formula & system & theory & remark & ΔE‡ for the hop into a neighboring Ni vacancy [eV] \\
\hline
Sb on Ni's site in amorphous Ni50Ta50 & mean over sites & PBEsol on r²SCAN geometries & not checked against measurements; a learned potential made the glass; some hops end in hardly any well; only 2 sites gave a value; sites were chosen for an easy hop of the host's atom & 1.42 \\